Simulation summary

| Formula | Symmetry | System | Method | Remark | Result |
|---|---|---|---|---|---|
| (100)-oriented orthorhombic ordered W0.5Mo0.5N surface | Imm2 | 7.1 Å thick film | GGA-PBEsol | - | density of states within about 0.2 eV of the Fermi level 0.652 states/eV per atom |
| (100)-oriented orthorhombic TiGeSi surface | Fdd2 | 6.2 Å thick film | GGA-PBE | - | density of states within about 0.2 eV of the Fermi level 0.792 states/eV per atom |
| monoclinic NiAl5 | C2/m | - | GGA-PBEsol | - | density of states within about 0.2 eV of the Fermi level 0.380 states/eV per atom |
| fcc Ru | - | - | revPBE | - | density of states within about 0.2 eV of the Fermi level 1.061 states/eV per atom; mean Fermi velocity 6.912 10⁵ m/s |
| TiO | - | (11-20) film, about 8 Å thick, with Sn for the outermost Ti | GGA-PBEsol | - | density of states within about 0.2 eV of the Fermi level 0.494 states/eV per atom |
| (100)-oriented tetragonal LaCoSi surface | P4/nmm | 6.1 Å thick film | GGA-PBE | - | density of states within about 0.2 eV of the Fermi level 0.913 states/eV per atom; largest spin moment on one atom 0.001 μB |
| (010)-oriented orthorhombic TiIrO4 surface | Cmmm | 12.9 Å thick film | LDA | - | density of states within about 0.2 eV of the Fermi level 0.489 states/eV per atom |
| orthorhombic ordered RuP0.5As0.5 | Pmn21 | - | PW91 | - | density of states within about 0.2 eV of the Fermi level 0.583 states/eV per atom |
| (110)-oriented monoclinic ordered TiSi0.5Ge0.5 surface | P2/m | 4.5 Å thick film | r²SCAN | - | density of states within about 0.2 eV of the Fermi level 0.664 states/eV per atom |
| hexagonal TiAl | P-6m2 | - | r²SCAN | - | density of states within about 0.2 eV of the Fermi level 1.164 states/eV per atom; mean Fermi velocity 3.163 10⁵ m/s |
| orthorhombic ordered NiGe0.5Si0.5 | Pmc21 | - | GGA-PBE | - | density of states within about 0.2 eV of the Fermi level 0.279 states/eV per atom |
| (11-20)-oriented trigonal MnSiSb2 surface | P3m1 | 8.1 Å thick film | LDA | - | density of states within about 0.2 eV of the Fermi level 0.627 states/eV per atom; spin polarisation near the Fermi level -13.44 %; largest spin moment on one atom 3.643 μB |
| Hf | - | slab model of the (10-10) surface, approximately 11 Å thick | r²SCAN+rVV10 | - | density of states within about 0.2 eV of the Fermi level 1.290 states/eV per atom |
| NbSnS2Se2 | Pm | - | PBE+D3(BJ) | - | density of states within about 0.2 eV of the Fermi level 0.403 states/eV per atom |
| LiCoAs | P4/nmm | - | GGA-PBE | - | density of states within about 0.2 eV of the Fermi level 0.788 states/eV per atom |
| CoSi | - | slab model of the (110) surface, about 10 Å thick, with iridium in place of the outermost cobalt | GGA-PBE | - | density of states within about 0.2 eV of the Fermi level 0.483 states/eV per atom; spin polarisation near the Fermi level 7.37 %; largest spin moment on one atom 0.649 μB |
| ε-Ag3Sn | Pmmn | (100) surface, 9.8 Å film | GGA-PBE | - | density of states within about 0.2 eV of the Fermi level 0.277 states/eV per atom |
| (10-10)-oriented hexagonal Zr3C2N surface | P6322 | 4.9 Å thick film | LDA | - | density of states within about 0.2 eV of the Fermi level 0.577 states/eV per atom |
| (100)-oriented MnP-type RuP surface | - | 8.2 Å thick film | GGA-PBE | - | density of states within about 0.2 eV of the Fermi level 0.785 states/eV per atom |
| tetragonal BaCuSbF | P4/nmm | - | PBEsol+D3(BJ) | - | density of states within about 0.2 eV of the Fermi level 0.359 states/eV per atom |
| (110)-oriented cubic MnNiAs surface | F-43m | 8.0 Å thick film | LDA | - | density of states within about 0.2 eV of the Fermi level 0.430 states/eV per atom; spin polarisation near the Fermi level 49.27 %; largest spin moment on one atom 4.022 μB |
| tetragonal LaRhSi3 | I4mm | - | GGA-PBE | - | density of states within about 0.2 eV of the Fermi level 0.355 states/eV per atom |
| Th2Al | - | slab model of the (101) surface, about 11 Å thick, with lanthanum in place of the outermost thorium | GGA-PBEsol | - | density of states within about 0.2 eV of the Fermi level 1.245 states/eV per atom |
| YP | Fm-3m | (001) surface, 14.0 Å film | GGA-PBEsol | - | density of states within about 0.2 eV of the Fermi level 0.103 states/eV per atom |
| (001)-oriented fcc Co surface | - | 6.9 Å thick film | WC | - | density of states within about 0.2 eV of the Fermi level 1.207 states/eV per atom; spin polarisation near the Fermi level -73.87 %; largest spin moment on one atom 1.830 μB |
| CrMoCN | P-6m2 | (11-20) surface, 6.9 Å film | GGA-PBE | doubtful | density of states within about 0.2 eV of the Fermi level 0.630 states/eV per atom |
| orthorhombic Ta2VC3 | Immm | - | GGA-PBEsol | - | density of states within about 0.2 eV of the Fermi level 0.423 states/eV per atom; shear modulus (Hill average) 221.0 GPa; Young's modulus (Hill average) 542.1 GPa; Poisson's ratio (Hill average) 0.227; longitudinal speed of sound in a polycrystal 7.203 km/s; transverse speed of sound in a polycrystal 4.283 km/s |
| (001)-oriented r-TiAl2 surface | - | 12.2 Å thick film | GGA-PBE | - | density of states within about 0.2 eV of the Fermi level 0.484 states/eV per atom |
| (10-10)-oriented NiAs-type TiS surface | - | 5.6 Å thick film | GGA-PBE | - | density of states within about 0.2 eV of the Fermi level 0.651 states/eV per atom |
| YTaGa6 | I4mm | (100) surface, 8.0 Å film | GGA-PBE | doubtful: the cells may differ in a second way, such as a distortion that only some of them made, so their differences needn't come from the stated change | density of states within about 0.2 eV of the Fermi level 0.428 states/eV per atom |
| Mn3Sn | - | slab model of the (0001) surface, approximately 8 Å thick | PBE+D2 | - | density of states within about 0.2 eV of the Fermi level 1.075 states/eV per atom; spin polarisation near the Fermi level -4.54 %; largest spin moment on one atom 2.656 μB |
| (11-20)-oriented trigonal CrPtTe2 surface | P-3m1 | 8.4 Å thick film | GGA-PBEsol | - | density of states within about 0.2 eV of the Fermi level 0.723 states/eV per atom; largest spin moment on one atom 3.031 μB |